Simulation summary

Task: estimate the binary-encounter-Bethe (BEB) theory on G0W0 levels//ωB97X-D3(BJ) result for gaseous Si(SiH3)F2 (name: difluoro(silyl)silicon) (remark: not checked against measurements).
Answer: incident electron energy at maximum ionization cross section 78 eV

Q: What does rev-vdW-DF2 give for Si₂H₆* → SiH₃SiH₂* + H* on Co/Si-terminated CoSi(100) with 3.4 preadsorbed CH₂CHCH₂ per nm² (periodic surface cell of 1.17 square nanometres) (remark: this method missed its lab check on clean surfaces' barriers; the layer rearranges into a higher form than its reference, and a lower one may exist; an adsorbed state may be short-lived; it may split as it lands)?
A: The activation barrier relative to the adsorbed reactant is 0.09 eV.

Q: What does rev-vdW-DF2 give for the reaction BH3* → BH2* + H* on Rh(111) precovered with 1.3 hfac per nm² (1.57 nm² cell, hfac: hexafluoroacetylacetonate) (remark: this method missed its lab check on clean surfaces' barriers; the clean surface's cell may differ in width)?
A: The transition-state destabilization relative to the clean surface, both energies referenced to the gas (positive = less stable) is 0.00 eV.

Q: What does r2SCAN+rVV10 give for a C atom (in C2H6N; bonded to 3 H and N; C-N 1.46 Å) of reacted Sn(NMe2)4 (split into C4H12N2Sn (on Al and N), C2H6N (on Al and N) and C2H6N (on Al)) on bare (101̄0) face of AlN (coverage = 0.59/nm2) (remark: other products may be lower)?
A: The shortest C–H bond is 1.09 Å, the maximum bond distance r_max(C–H) is 1.10 Å and the z − z(top heavy atom of the adsorbate-free surface) is 2.6 Å.

Q: What does PBEsol ΔSCF on r2SCAN+rVV10 geometries give for a surface O atom (bonded to H and Hf, and to Zn of the adsorbate; level with the adsorbate-free surface's top heavy atom) beside the adsorbed product of the step O-H* + ZnEt2 → O-ZnEt* + C2H6 on hydroxylated monoclinic HfO2(-111), with 2.3 terminal OH, 2.3 bridging OH and 2.3 H2O per nm² (coverage 0.76 per nm²) (remark: its lab check passed, but had no case like this; the product may have lower forms)?
A: The O 1s BE (vs. E_vac of the adsorbate-free surface, one-point calibration to experiment) is 536.03 eV and the EB(O 1s) − EB(substrate O 1s) is 1.15 eV.

Task: estimate the GGA-PBEsol result for the band of the S-H stretch of SH bonded to three Mo (one mode per cell) at the reacting site after the step H2S → SH* + H* (H2S dissociates at a bond to H) on Mo(110), with half a layer of O in threefold hollows (2×1) (1.1 nm² cell) (remark: not checked against measurements; the product may have lower forms).
Answer: IR intensity per cell with the field normal to the surface 1.0 km/mol

Task: estimate the PBEsol on r2SCAN geometries result for interstitial O (1.9 Å into the amorphous HfO2 from the electrode's outer plane; nearest its centre are O at 0.0 Å, Ta at 2.0 Å and Hf at 2.1 Å) in a stack of TaN(001)/amorphous HfO₂/TaN(001) with an excess of 4.8 O atoms nm⁻² (remark: atoms' shifts narrowly missed their lab check; one small model of the interface; the stack has a lower, rebuilt form; includes a wider rearrangement of the stack).
Answer: Ta 4f ΔBE due to the defect (initial state, single atom, r = 2.0 Å from the defect centre) -0.12 eV, initial-state Hf 4f core-electron binding energy shift (ΔCEBE) induced by the defect on one atom lying 2.1 Å from its centre, the lower in value of 2 classes at that radius -0.13 eV, initial-state contribution to the defect-induced Hf 4f binding-energy shift ΔEB of an individual atom 2.1 Å from the defect center (algebraically higher of 2 distinct shifts at that distance) 0.02 eV, O 1s ΔBE due to the defect (initial state, single atom, r = 2.2 Å from the defect centre) -0.25 eV, O 1s ΔBE due to the defect (initial state, single atom, r = 2.4 Å from the defect centre) 0.17 eV and N 1s ΔBE due to the defect (initial state, single atom, r = 2.5 Å from the defect centre) -0.45 eV

Q: What does HSE06 on r2SCAN geometries give for an O atom (bonded to 3 Ga; 3.62 Å from the defect) at an O vacancy holding one H (charge +1; as H on metal; the missing O was bonded to 3 Ga; nearest metals Ga at 1.6 Å, Ga at 1.9 Å, Ga at 3.0 Å, Ga at 3.2 Å and Ga at 3.6 Å) in amorphous Ga-Zn oxide (Ga:Zn = 5:1) (remark: such values missed their lab check; a learned potential made the glass; includes a lasting rearrangement of the glass)?
A: The ¹⁷O quadrupolar coupling constant C_Q is 5.30 MHz.